Simulation summary

Formula, Space group, Method, Formation energy from the elements [eV atom⁻¹]
SiBiSe3, P-31m, r²SCAN+rVV10, -0.47